crystal; symmetry; system; method; remark; result; observed
NaGa5S8; Cmc21; -; HSE; -; theoretical band gap 2.6 eV; -
ScMgFe2Ir4; P4/mmm, no. 123; -; r²SCAN; -; V/N 15 Å3/atom; -
(0001) Zr3Si2C2 surface; P-3m1, no. 164; -; GGA-PBEsol; -; surface energy 1.7 J m-2; -
silver trifluoromethanesulfonate; R-3, no. 148; -; HSE; -; theoretical band gap 4.7 eV; -
Sc2Zr3Te6; P-3m1, no. 164; -; r2SCAN+rVV10; -; "D_calc 6.50 g/cm3; E_hull (compound itself excluded from the hull) 53 meV/atom; cohesive energy 4.95 eV per atom; density of states at the Fermi level 0.55 per eV per atom"; -
Ba2AlSe3; C2/m, no. 12; -; HSE; -; "theoretical direct band gap 2.14 eV; bandgap calculated with spin–orbit coupling (SOC) 2.01 eV"; -
Ca2ErTaO6; Pc; -; HSE06, of the electrons alone, at long wavelengths; -; "refractive index 1.931; birefringence Δn 0.046"; -
Ni8Rh4SnSb8Te7; P3m1, no. 156; spin polarisation off; r²SCAN; -; ΔE_f -0.3 eV per atom; -
aluminum phosphide; Pbca, no. 61; -; r2SCAN+rVV10; -; theoretical band gap 2.3 eV; AlP (F-43m): band gap 2.43 eV
Mg11Zn4ScS16; I4/mmm; (103) surface; r²SCAN; -; surface energy 0.7 J m-2; -
(110) iron antimonate surface; P-42_1m, no. 113; -; r²SCAN; -; surface energy 1.1 J m-2; -
Ni2Si3; P6_3/mmc, no. 194; -; r²SCAN; -; V/N 13 Å3/atom; -
Zr4MoGe3; I4/mcm; (001) surface; r²SCAN; -; surface energy 1.8 J m-2; -
(001) V6TcRu surface; I4/mmm, no. 139; -; r²SCAN; -; surface energy 3.6 J m-2; -
(100) Sc2CO surface; I4_1/amd, no. 141; -; r²SCAN; -; r2SCAN molecular adsorption energy of NH3 -0.75 eV; -
Li10Mg3Zn7N10; Pmn21; (010) surface; r²SCAN; -; surface energy 1.2 J m-2; -
Ir7Zn4Ge6; Im-3m, no. 229; -; r²SCAN; -; incompressibility 197 GPa; -
TaCoGe; F-43m, no. 216; point defect H_i; r²SCAN; in a cell of 12 atoms; change in cell volume induced by one extra hydrogen atom 2.9 Å3; -
Cs2NaLi3Bi2; R3m, no. 160; -; r2SCAN+rVV10; -; "shear modulus 8 GPa; modulus of elasticity 18 GPa"; -
Fe2Co3Al; P-3m1; -; r²SCAN; -; "D_calc 7.66 g/cm3; E_hull (compound itself excluded from the hull) -2 meV/atom; cohesive energy 4.86 eV per atom; density of states at the Fermi level 0.15 per eV per atom"; -
Sc2Hf2TaSi3; Cmcm; (011) surface; GGA-PBEsol; -; electron work function 3.8 eV; -
MoPd2; P2/m, no. 10; -; r²SCAN; -; theoretical band gap 0.0 eV; -
Ti10Ga4Sn3; Pmma, no. 51; -; r²SCAN; -; "D_calc 6.25 g/cm3; E_hull (compound itself excluded from the hull) 34 meV/atom; cohesive energy 4.46 eV per atom; density of states at the Fermi level 0.51 per eV per atom"; -
monoclinic perovskite bismuth scandate; -; point defect Na_i; the study of a defect (r2SCAN, against HSE06's band edges); -; "ΔH_f of the defect at E_F = E_VBM + E_g/2 in its most favorable growth limit 1.40 eV; Na_i formation energy (E_F at midgap, elemental Na reference) -0.34 eV"; -
(001) Co2Pd2Pt surface; I4/mmm, no. 139; slab: large; r²SCAN; -; E_ad of O using r²SCAN 1.43 eV; -
Ca2Y6Th2Sc2C15; P2/m; -; GGA-PBEsol; -; ΔE_f -0.3 eV per atom; -
(010) TiTaN3 surface; Cmcm, no. 63; -; GGA-PBEsol; -; surface energy 1.5 J m-2; -
yttrium indium oxide; Pnma, no. 62; -; G0W0@r2SCAN (with r2SCAN's spin-orbit coupling added); -; "theoretical min. direct gap (G0W0, incl. SOC) 4.73 eV; smallest vertical gap minus band gap by single-shot GW including spin-orbit effects 0.00 eV"; -
Ag2O(SO4)2; I41md; -; r²SCAN; -; magnetic moment per atom 0.0 μB per atom; -
PbCu2O4; I4_1/a, no. 88; -; r²SCAN; -; theoretical band gap 0.0 eV; -
La2TeO6; P1; -; r²SCAN; -; "D_calc 6.05 g/cm3; E_hull (compound itself excluded from the hull) 20 meV/atom; cohesive energy 5.74 eV per atom"; -
Ta17SbN30; Amm2, no. 38; -; r²SCAN; -; incompressibility 254 GPa; -